Task: estimate the PW91 result for Cd5S4Se (I4/mmm) (remark: doubtful).
Answer: DOS near EF (about ±0.2 eV) 0.058 states/eV per atom

Task: estimate the DFT-PBEsol result for Zr2Ti2NbN5 (C2/m).
Answer: DOS near EF (about ±0.2 eV) 0.383 states/eV per atom

Q: What does DFT-PBE give for Be5Pd (F-43m) (biaxially strained by +1% in the (110) plane, cell otherwise fixed)?
A: The DOS near EF (about ±0.2 eV) is 0.156 states/eV per atom, the E_strain is 2.065 meV/atom and the avg. in-plane stress (+ = tension) is 3.614 GPa.

Task: estimate the DFT (r2SCAN) result for FeCoPtNi (P4mm).
Answer: DOS near EF (about ±0.2 eV) 0.803 states/eV per atom, Fermi velocity averaged over the Fermi surface 3.021 10⁵ m/s, spin polarisation near the Fermi level -68.31 % and largest single-site spin moment (m_max) 3.056 μ_B

Task: estimate the DFT-PBE result for NiCo2Si3 (P4/mmm) (in the unit cell of RuCo2Si3).
Answer: DOS near EF (about ±0.2 eV) 0.667 states/eV per atom

Q: What does WC give for Ti2SiGe (P2/m) (+3% (001) biaxial strain)?
A: The DOS near EF (about ±0.2 eV) is 0.587 states/eV per atom.

Task: estimate the WC result for In3Pb (Cmmm) (on the lattice of In3Ga).
Answer: DOS near EF (about ±0.2 eV) 0.418 states/eV per atom and Fermi velocity averaged over the Fermi surface 11.48 10⁵ m/s

Task: estimate the DFT-PBE result for BaMgBiCl (P4/nmm) (at 1.5 GPa).
Answer: DOS near EF (about ±0.2 eV) 0.289 states/eV per atom

Task: estimate the optB86b-vdW result for TaAl (P-6m2).
Answer: DOS near EF (about ±0.2 eV) 0.504 states/eV per atom and Fermi velocity averaged over the Fermi surface 5.741 10⁵ m/s

Task: estimate the DFT-PBE result for a sheet of TiSeTe (uniaxially strained by +2% along a shortest lattice vector, transverse dimensions unchanged).
Answer: DOS near EF (about ±0.2 eV) 0.400 states/eV per atom, E_strain 1.939 meV/atom and uniaxial stress (tension positive) 0.972 N/m

Task: estimate the PBE+D3(BJ) result for Li4HgGeO4 (C2/m).
Answer: DOS near EF (about ±0.2 eV) 0.164 states/eV per atom

Task: estimate the revTPSS result for Hf3ZrC4 (R-3m) (under uniaxial strain of -2.25% in the [0001] direction).
Answer: DOS near EF (about ±0.2 eV) 0.141 states/eV per atom